First-principles data

Q: What does r2SCAN+rVV10 give for the reaction Ru(EtCp)* + H2 → RuH* + EtCpH on amorphous WO3 with 4.1 OH per nm² (a model of tungsten's native oxide), carrying the product of O-H* + Ru(EtCp)(dmpd) → O-Ru(EtCp)* + Hdmpd (1.46 nm² cell) (remark: one patch of a glass that a learned potential made; the precursor's own reaction is doubtful)?
A: The net Bader charge of the reacting Ru atom at the TS is 0.94 e.